Crystal; Space group; Case; Method; Result
Mn2AlGe; I4mm; uniaxial [110] strain of -1%; HSEsol; "mean carrier speed at the Fermi energy 3.609 10⁵ m/s; strain energy 1.274 meV/atom; axial stress under uniaxial loading (tensile positive) -3.132 GPa"
TiHf2B6; P6/mmm; keeping the ScHf2B6 lattice; r2SCAN-L; density of states within about 0.2 eV of the Fermi energy 0.121 states/eV per atom
NiIn2; Fm-3m; -; GGA-PBEsol; "C44 36.21 GPa; ħω_p (directional average) 7.692 eV; mean ρ0 × λ over crystal directions 8.302 10⁻¹⁶ Ω m²; Poisson's ratio (Voigt–Reuss–Hill average) 0.315; polycrystalline longitudinal sound velocity 4.188 km s⁻¹; polycrystalline transverse sound velocity 2.177 km s⁻¹"
NbAl4; R-3m; -; r²SCAN; electron-phonon resistivity at 300 K 14 μΩ·cm